Task: estimate the DFT (r2SCAN) result for Na2CdUS4 (P2/m).
Answer: me* along b 3.1 m_e, me* at 10° from a 4.1 m_e and electron effective mass at 10° from the normal to the ab plane 13 m_e

Q: What does hybrid DFT (HSE06) give for Tl₂Fe₂Cl₇ (thallium iron chloride) (Cm)?
A: The highest Fe on-site moment magnitude within atom-centered spheres is 3.93 μB and the highest Cl on-site moment magnitude within atom-centered spheres is 0.15 μB.

Q: What does DFT (r2SCAN) give for Pd₅Cu₂Ag intermetallic (I4/mmm)?
A: The average imaginary part of the interband relative permittivity (800–2500 nm) is 30.

Q: What does DFT (r2SCAN) give for Co₂TaGa intermetallic (P6₃/mmc)?
A: The density of states at the Fermi level is 0.28 per eV per atom.

Task: estimate the DFT (r2SCAN) result for CaBi₂RuO₈ (calcium bismuth ruthenium oxide) (P2/m).
Answer: magnitude of the Ru spin magnetic moment with spin-orbit coupling 1.33 μB

Task: estimate the DFT (r2SCAN) result for Y₂Ni₄CuGa₃ intermetallic (P4̄m2).
Answer: average net Bader charge per Y atom 1.73 e, average net Bader charge per Ni atom -0.64 e, average net Bader charge per Cu atom -0.31 e and average net Bader charge per Ga atom -0.19 e

Q: What does DFT (r2SCAN) give for Cu₂Ge₂AsP₃ (C2) (remark: metallic, and in good metals electrons carry most of the heat)?
A: The B/G is 3.42, the compressional wave velocity is 5.06 km s⁻¹, the shear wave velocity is 2.32 km s⁻¹, the average elastic wave velocity vm is 2.61 km s⁻¹, the characteristic Debye temperature Θ is 291 K and the amorphous limit of the lattice thermal conductivity is 0.75 W m⁻¹ K⁻¹.

Task: estimate the DFT (r2SCAN) result for LaYNi10 (Pmmm).
Answer: average net Bader charge per La atom 1.43 e, average net Bader charge per Y atom 1.74 e and average net Bader charge per Ni atom -0.32 e

Q: What does r²SCAN+U give for CrMgBO₄ (Pnma)?
A: The Cr quadrupolar coupling magnitude is 12.1 MHz, the highest-frequency Cr NQR line is 6.70 MHz, the main component Vzz of the EFG tensor at B is 0.63 ×10²¹ V/m², the (Vxx − Vyy)/Vzz at the B site is 0.03, the B quadrupolar coupling magnitude is 0.621 MHz and the highest-frequency B NQR line is 0.310 MHz.

Q: What does DFT (r2SCAN) give for ordered YIn₀.₈Al₀.₂ (P4/mmm)?
A: The nearest-neighbour bond length d(Y–Al) is 3.16 angstrom and the nearest-neighbour bond length d(Y–In) is 3.24 angstrom.

Q: What does DFT (r2SCAN) give for KMn₅Se₈ (potassium manganese selenide) (C2/m)?
A: The density of states at the Fermi level is 0.43 per eV per atom.

Q: What does r²SCAN+rVV10 give for Eu₂SnS₄ (europium tin sulfide) (Pbam)?
A: The spectral reflectance R(λ) at 450 nm is 24 %, the spectral reflectance R(λ) at 550 nm is 23 %, the spectral reflectance R(λ) at 633 nm is 21 % and the spectral reflectance R(λ) at 650 nm is 20 %.